First-principles data

LaAgAuSn in F-43m
functional: DFT (r2SCAN)
dip position in the reflection spectrum: 390 nm
R_min at the reflectivity dip: 39 %

La3ZnIn2 in P4/mmm
functional: DFT (r2SCAN)
dip position in the reflection spectrum: 650 nm
R_min at the reflectivity dip: 57 %

LaY2SnN in P4/mmm
functional: DFT (r2SCAN)
dip position in the reflection spectrum: 630 nm
R_min at the reflectivity dip: 29 %

SrAuGa in Imm2
functional: DFT (r2SCAN)
dip position in the reflection spectrum: 610 nm
R_min at the reflectivity dip: 52 %

NbNiCu in Imm2
functional: DFT (r2SCAN)
dip position in the reflection spectrum: 570 nm
R_min at the reflectivity dip: 53 %

Hf4C2AsTe in P-6m2
functional: DFT (r2SCAN)
dip position in the reflection spectrum: 430 nm
R_min at the reflectivity dip: 33 %

Sc4Ru3Al in P4/mmm
functional: DFT (r2SCAN)
dip position in the reflection spectrum: 420 nm
R_min at the reflectivity dip: 43 %

BaIr3Ge2 in P6/mmm
functional: DFT (r2SCAN)
dip position in the reflection spectrum: 660 nm
R_min at the reflectivity dip: 60 %

BaAu2SnSi in P4/nmm
functional: DFT (r2SCAN)
dip position in the reflection spectrum: 620 nm
R_min at the reflectivity dip: 46 %

Sc3AsOS in P21/m
functional: DFT (r2SCAN)
dip position in the reflection spectrum: 460 nm
R_min at the reflectivity dip: 24 %

Ti2PdCu3Al2 in P-4m2
functional: DFT (r2SCAN)
dip position in the reflection spectrum: 420 nm
R_min at the reflectivity dip: 38 %

AgCuS2 in Pmmm
functional: DFT (r2SCAN)
dip position in the reflection spectrum: 480 nm
R_min at the reflectivity dip: 21 %